Computed values

the reactant complex of the gas-phase reaction MoH2Cp2 + SiH3OH → MoH(OSiH3)Cp2 + H2, singlet; second reactant: a molecular model of a lone silanol, in its smallest model; surface modeled: silica; PW6B95-D3(BJ)//ωB97X-D3(BJ) (remark: not checked against measurements); relative enthalpy ΔH at 298 K (isolated reactants taken as zero) -34.7 kJ mol⁻¹
F-terminated m-HfO2(-111) (18.3 F nm⁻²), surface Hf atom (bonded to 3 O and 4 F, and to N of the adsorbate; 2.1 Å below the adsorbate-free surface's top heavy atom) beside intact adsorbed pyridine, at a coverage of 0.76/nm²; HSE06 ΔSCF on r²SCAN+rVV10 geometries (remark: its lab check passed, but had no case like this; the surface is metastable, as it has a lower form; a bond of the surface opens; less sure for a transition metal in a compound); hafnium 4f7/2 core-electron binding energy shift (ΔCEBE) from the same level in the substrate 0.91 eV
β-Si3N4 in P63/m, Zr on Si's site, charge -1, spin 1/2, about Cs symmetry, nucleus: Si with 4 N at 1.66 to 1.77 Å, 2.94 Å from the atom with the most spin; DD-PBE0 on HSE06 geometries; local spin population from Voronoi analysis 0.012 electrons
BH3 adsorbate on a hydroxylated TiO2(001) anatase surface with a terminal OH coverage of 4.7 per nm², molecularly adsorbed at 0.78 per nm²; RPBE-D3//r²SCAN+rVV10 (remark: not checked against measurements; the real surface's reconstruction is left out; at best metastable, as a reacted form is lower in r2SCAN+rVV10); E(adsorbate/surface) − E(surface) − ½E(B2H6) -0.06 eV
methylated a-SiO2 slab modeling SiOCH, bearing 2.8 Si-CH3 groups and 1.4 OH groups per nm², reaction OH* + triazole → C2H2N3* + H2O (triazole = 1,2,4-triazole), lateral cell area 1.45 nm², under 10 Pa of gas; transition-state theory on optB88-vdW//r²SCAN+rVV10 (remark: r2SCAN+rVV10 missed its lab check on sticking probabilities; one patch of a glass that a learned potential made; the slab may have a lower form); common logarithm of the net per-site reaction rate in s⁻¹ at 150 °C, competition from other reactions ignored -6.6; common logarithm of the net per-site reaction rate in s⁻¹ at 250 °C, competition from other reactions ignored -5.4; common logarithm of the net per-site reaction rate in s⁻¹ at 350 °C, competition from other reactions ignored -4.7; common logarithm of the net per-site reaction rate in s⁻¹ at 450 °C, competition from other reactions ignored -4.2
H-terminated Si(110) (one H per surface Si atom), etch step (*Si)SiF3 + HF(g) → *SiH + SiF4(g) (HF breaking the last Si-Si back bond; once the site has reacted with 2 HF), cell area 1.25 nm²; HSE06-D3(BJ)//r²SCAN+rVV10 with a ωB97M-V cluster correction (remark: not checked against measurements); binding energy of the reactant to the surface (negative if bound) -0.18 eV
indium zinc oxide (amorphous, 1 In per 1 Zn), O atom (of a hydroxyl; neighbours Zn at 1.96 Å (which has 5 O), Zn at 2.05 Å (4 O), In at 2.25 Å (5 O); H at 0.976 Å; 0.98 Å from the defect) at interstitial H (charge +1; as a hydroxyl; nearest metals Zn at 2.3 Å, Zn at 2.5 Å, In at 2.7 Å, Zn at 2.7 Å and In at 2.9 Å), 1 eV smearing, energy calibration from the experimental ZnO peak position; LAK with a full core hole on r²SCAN geometries (remark: such values missed their lab check; a learned potential made the glass; includes a lasting rearrangement of the glass); O K-edge absorption threshold (taken at a cross-section of 0.25 Mb) 533.94 eV; normalized first moment of the O K-edge XAS spectrum over 528–548 eV 539.33 eV; O K-edge NEXAFS peak position (1st of 2) 537.5 eV; O K-edge photoabsorption peak location (no. 2 of 2) 544.4 eV
OH-terminated 4H-SiC(0001) (one OH per surface Si atom), reaction O-H* + Hf(NMe2)4 → O-Hf(NMe2)3* + HNMe2 (with further changes of bonds; Hf(NMe2)4 = tetrakis(dimethylamido)hafnium), lateral cell area 0.98 nm², under 10 Pa of gas; transition-state theory on HSE06-D3(BJ)//r²SCAN+rVV10 (remark: r2SCAN+rVV10 missed its lab check on sticking probabilities; includes a surface proton's move; no saddle was found; on the hexagonally stacked one of this polytype's two terraces; other bonds change too); common logarithm of the net per-site reaction rate in s⁻¹ at 150 °C, competition from other reactions ignored 4.1; common logarithm of the net per-site reaction rate in s⁻¹ at 250 °C, competition from other reactions ignored 2.7; common logarithm of the net per-site reaction rate in s⁻¹ at 350 °C, competition from other reactions ignored 1.1; common logarithm of the net per-site reaction rate in s⁻¹ at 450 °C, competition from other reactions ignored -0.1
the gas-phase reaction CoCp(CO) + SiF(OH)(OSiH3)2 → CoH(OSiF(OSiH3)2)Cp(CO), second reactant: a molecular model of a silanol beside a fluoride; surface modeled: silica; PW6B95-D3(BJ)//ωB97X-D3(BJ) (remark: not checked against measurements); activation enthalpy at 298 K relative to the separated reactants on the triplet surface 107.1 kJ mol⁻¹
amorphous 5:1:3 indium-gallium-zinc oxide, O atom (bonded to 4 In; 3.21 Å from the defect) at an O vacancy (charge +2; the missing O was bonded to 2 In and 1 Zn; nearest metals Zn at 2.0 Å, In at 2.4 Å, In at 2.5 Å, In at 3.4 Å and In at 3.5 Å); LAK on r²SCAN geometries (remark: such values missed their lab check; a learned potential made the glass); ¹⁷O quadrupole coupling constant (C_Q) -2.53 MHz
reaction RuCl2(CO)3(g) + O3(g) → Ru(s) + 3 CO2(g) + Cl2(g); r²SCAN+rVV10//rev-vdW-DF2 (remark: this method missed its lab check, putting depositions too far uphill); ΔE_elec of reaction -7.14 eV; free energy change of the reaction at 200 °C, 1 bar of each gas -8.06 eV; free energy change of the reaction at 300 °C, 1 bar of each gas -8.26 eV; free energy change of the reaction at 400 °C, 1 bar of each gas -8.46 eV
clean (10-10) face of AlN, reaction Al(CH3)3(g) → Al(CH3)2* + CH3* (dissociative adsorption; Al(CH3)2 goes to the N atom and CH3 to the Al atom) at two bonded surface atoms (bare Al and bare N), 1.23 nm² supercell; transition-state theory on r²SCAN+rVV10 (remark: this method missed its lab check on barriers); log10 of the rate coefficient in s⁻¹ for crossing the barrier out of the adsorbed state at 1100 °C 12.0; log10 of the rate coefficient in s⁻¹ for crossing the barrier out of the adsorbed state at 1350 °C 12.0; log10 of the rate coefficient in s⁻¹ for crossing the barrier out of the adsorbed state at 1600 °C 12.1